Task: estimate the HSE (33% exact exchange) result for GaN:Mg ([Mg] = 10^18.2 cm⁻³, growth temperature 1100 °C, anion share 0.9).
Answer: acceptor transition level relative to the VBM 0.461 eV

Q: What does HSE (33% exact exchange) with charged-cell correction give for (Al, Si)-codoped GeO2 (10^15.3 and 10^17.8 cm⁻³, respectively) grown at 1000 °C with anion share 1 under a hydrogen partial pressure of 10^0 bar and post-annealed at 950 °C (remark: hydrogen from H2 or its compound with the anion, whichever gives it the lower chemical potential)?
A: The acceptor transition level relative to the VBM is 0.692 eV.

Q: What does HSE06 with charged-cell correction give for the 4H polytype of SiC containing 10^20.2 Al atoms/cm³ and 10^19 N atoms/cm³ as dopants after growth at 1600 °C with anion share 1?
A: The acceptor transition level relative to the VBM is 0.213 eV.

Q: What does VASP (PBEsol with hybrid band edges) give for Cu2O, doped with 10^15 cm⁻³ Li, grown at 650 °C with anion share 0?
A: The acceptor transition level relative to the VBM is 0.145 eV.